Ag2ZnSiO4 (Pc), +1.5% biaxial strain in the (010) plane, other dimensions held | HSE | calculated band gap 2.23 eV
In4BAs3Sb2 (Cm, #8), (001) in-plane biaxial strain of +1% | GGA-PBEsol | volume 27.3 Å³ per atom
A15 Nb3Te | PET-OMAD-S (machine-learned potential) | volume 17.9 Å³ per atom
Co3Ni (P-6m2), at 16 GPa | EAM (force field) | volume 10.5 Å³ per atom
Mg3HfTi2Ag6 (Cmmm, #65) | r²SCAN | calculated band gap 0.00 eV
Ti2Al3Co3 (R-3m, #166) | PET-OMat-S (machine-learned potential) | lowest optical phonon at the zone centre (negative if imaginary) 115.0 cm⁻¹
Ge2H8N2 (P21/c), at 2 GPa | HSE06+D3 | calculated band gap 4.18 eV
PbHgTe2 (C2/m, #12) | r²SCAN | volume 31.7 Å³ per atom
Pr2CoCrO6 (R-3, #148) | HSE | volume 11.0 Å³ per atom
Nb2NiAl3 (R-3m) | r²SCAN | lattice constant a 5.112 Å | lattice constant c 11.78 Å | density 6.080 g/cm³ | mean distance to the nearest neighbour 2.593 Å
Sn4H6Cl10Ge4 (P-1, #2) | MS0 (remark: doubtful) | hole mass (harmonic mean over directions) 6.299 m_e
Ag9Cu (P4/m), +1.5% biaxial strain in the (100) plane | EAM (force field) | energy relative to the unstrained cell 2.214 meV/atom | mean in-plane stress, positive in tension 1.349 GPa